monoclinic LaCuMgS3 (No. 11), (101) surface, terminated by S over Mg, from the bulk band edges by HSE06 hybrid DFT -> conduction band minimum below the vacuum level 4.0 eV
Ag2ZnAlF7 (Imma), (011) surface, ending in 2 F over F, from the bulk band edges by HSE06 hybrid DFT -> conduction band minimum below the vacuum level 4.5 eV
orthorhombic antiperovskite Sr3SiO, (001) surface, terminated by 2 Sr over Sr, from the bulk band edges by r²SCAN+rVV10 -> conduction band minimum below the vacuum level 1.4 eV
monoclinic C12H8N4S4Zn (No. 15), (010) surface, terminated by 2 S (out of C2H2S2) over 2 C (out of C2H2), 2 N (out of ZnN2), 2 S, Zn (out of ZnN2), 2 H, 2 H (out of C2H2), 2 C, 2 C, 2 N, 2 C, C2H2 (out of C2H2S2) and 2 H, from the bulk band edges by r²SCAN+rVV10 -> conduction band minimum below the vacuum level 4.1 eV
triclinic PrMoO4Br (No. 2), (010) surface, terminated by O over Br, from the bulk band edges by HSE06 hybrid DFT (remark: 4f levels left out) -> conduction band minimum below the vacuum level 4.6 eV
tetragonal ZrVO4 (No. 88), (001) surface, terminated by 2 O over ZrV, from the bulk band edges by r²SCAN+U -> conduction band minimum below the vacuum level 5.0 eV
tetragonal Zn5TeSe4 (No. 119), (001) surface, terminated by half a layer of Zn over Se, Zn, Se, Zn and Te, from the bulk band edges by r2SCAN meta-GGA -> conduction band minimum below the vacuum level 3.8 eV
wurtz-stannite Cu2CdSiS4, (110) surface, terminated by CdS over CuS, from the bulk band edges by HSE06 hybrid DFT -> conduction band minimum below the vacuum level 3.3 eV
half-Heusler HfIrSb, (110) surface, terminated by HfIrSb over HfIrSb, from the bulk band edges by HSE06 hybrid DFT -> conduction band minimum below the vacuum level 2.8 eV
monoclinic SrCrF6 (No. 12), (100) surface, terminated by F over 2 F, from the bulk band edges by HSE06 hybrid DFT -> conduction band minimum below the vacuum level 6.5 eV
monoclinic Bi2InS4Cl (No. 12), (001) surface, terminated by half a layer of Cl over S, from the bulk band edges by r²SCAN+rVV10 -> conduction band minimum below the vacuum level 5.2 eV
tetragonal Zr2Pd2GaBi (No. 122), (101) surface, terminated by Pd over ZrBi, Pd and ZrGa, from the bulk band edges by HSE06 hybrid DFT -> conduction band minimum below the vacuum level 3.6 eV